| formula | space group | theory | absorption cross section per particle volume (C$_{abs}$/V) for a small sphere immersed in water, 400 to 700 nm [μm²/μm³] | absorption cross section per particle volume (C$_{abs}$/V) for a small sphere immersed in water, 700 to 1350 nm [μm²/μm³] |
|---|---|---|---|---|
| monoclinic Mg$_8$IrAu$_2$ | C2/m | DFT (r2SCAN) | 17 | 3.5 |
| orthorhombic Mg$_6$ZnGa | Amm2 | DFT (r2SCAN) | 5.0 | 1.5 |
| hexagonal ytterbium disilicide | P6/mmm | DFT (r2SCAN) | 19 | 3.3 |
| tetragonal Y$_5$ZnSe$_4$ | I4/m | DFT (r2SCAN) | 28 | 8.8 |
| tetragonal La$_2$TiIr$_4$Ge$_3$ | P$\bar{4}$m2 | DFT (r2SCAN) | 11 | 5.8 |
| orthorhombic CoNi$_5$ | Cmmm | DFT (r2SCAN) | 12 | 3.6 |
| monoclinic La$_3$Zn$_4$Ge$_4$ | C2/m | DFT (r2SCAN) | 12 | 4.7 |
| tetragonal Cr$_2$MnGeN | I4/mcm | DFT (r2SCAN) | 14 | 5.3 |